First-principles data

a (100) superlattice of anatase TiO2 and GeO2, 2 and 1 cation planes in turn, stress-free, space group Imma, the ideal anatase cell's axes by r2SCAN+rVV10 (remark: this method missed its lab check) -> frequency of the soft mode polarized along a 191 cm^-1, frequency of the soft mode polarized along b 287 cm^-1, wavenumber of the soft transverse optical phonon polarised along c 155 cm^-1, fractional soft-mode contribution to ε_ion along a 0.22, b-axis soft-mode contribution normalized to the b-axis ionic dielectric constant 0.67, c-axis soft-mode contribution normalized to the c-axis ionic dielectric constant 0.16
α-cristobalite SiO2(101) with 4.9 single silanols per nm², band of the O-H stretch of hydrogen-bonded OH bonded to Si (the higher in wavenumber of 2 such; one mode per cell) at the reacting site before the step Ge-O-H* + HfCl4 → Ge-O-HfCl3* + HCl (earlier: GeCl4 binds at O-H and loses Cl as HCl, then H2O replaces the grafted group's Cl with OH, releasing HCl (three times)), 1.6 nm² cell by PBEsol (remark: such values missed their lab check in r2SCAN+rVV10) -> harmonic frequency 3318 cm^-1